Simulation summary

BiScSb2Se6, 2D sheet | PBEsol | calculated band gap 0.78 eV
NiCoSi2 [P4/mmm], fixed CoPtSi2 cell | r2SCAN | density of states within about 0.2 eV of the Fermi level 0.357 states/eV per atom | mean Fermi velocity 4.886 10⁵ m/s | spin polarisation near the Fermi level -16.48 % | largest spin moment on one atom 0.970 μB
SnMgAg2Y2 [P3m1] | PBE | density of states within about 0.2 eV of the Fermi level 0.858 states/eV per atom
Zn3Cd3STe5 [Cm], under biaxial strain of -0.5% in the (001) plane | Stillinger-Weber (force field) | volume 29.2 Å³/atom
TlRbYb2S2Se2 [R3m], under biaxial strain of -1.2% in the (0001) plane | PBEsol | lattice constant a 3.992 Å | lattice constant c 45.11 Å | density 6.866 g/cm³ | mean distance to the nearest neighbour 2.855 Å | shortest distance from Tl to its first shell of neighbours 3.092 Å | longest distance from Tl to its first shell of neighbours 3.119 Å
Ni8FeCo7 [Fmmm] | LDA (remark: doubtful: it includes the strain energy of another functional's geometry) | energy of formation 0.05 eV/atom
NbRuBa2O6 [P4/mmm], ε_[110] = +2%, uniaxial | r2SCAN | volume 13.5 Å³/atom
ZrS2, 2D sheet, biaxially strained in plane by +3% | PBEsol (remark: without LO-TO splitting) | top optical phonon 352 cm-1
SnZnO2 [P4mm], 2 GPa | HSE03+SOC | calculated smallest direct gap 2.163 eV
AlRh [P3m1] | r2SCAN | elastic constant C13 86.97 GPa | elastic constant C33 360.1 GPa | elastic constant C44 42.27 GPa | Poisson's ratio (Hill average) 0.311 | longitudinal speed of sound in a polycrystal 5.783 km/s | transverse speed of sound in a polycrystal 3.028 km/s
NiFe7B4 [Cmm2] | PBEsol | energy of formation -0.36 eV/atom
Sc2SSeTe, 2D sheet | PBE | mean distance to the nearest neighbour 2.660 Å | height between the outermost atoms 6.371 Å | lattice constant a 3.952 Å | mean distance from the Sc site to its 3 nearest neighbours 2.565 Å
Re2AuNaO8 [I-4] | HSE06 | calculated smallest direct gap 2.609 eV
SrS [Fm-3m], fixed SrSe cell | HSE03 | calculated smallest direct gap 3.882 eV; vs lab value: unstrained SrS (NaCl structure, Fm-3m): smallest direct gap = 4.83 eV (2 K, at X)
AlCaLiF6 [P-31c] | PBEsol | lattice constant a 5.003 Å | lattice constant c 9.634 Å | density 2.989 g/cm³ | mean distance to the nearest neighbour 1.888 Å | shortest distance from Li to its first shell of neighbours 2.003 Å | longest distance from Li to its first shell of neighbours 2.003 Å; vs lab value: a = 5.008, c = 9.643 Å, density = 2.94 g/cm³ (colquiriite, measured specific gravity)
NiCuAl2 [P4/mmm] | MACE-MPA-0 (machine-learned potential) | shear modulus (Hill average) 50.85 GPa | Young's modulus (Hill average) 136.8 GPa | elastic constant C11 182.0 GPa | elastic constant C12 128.7 GPa | elastic constant C13 136.2 GPa | elastic constant C33 162.6 GPa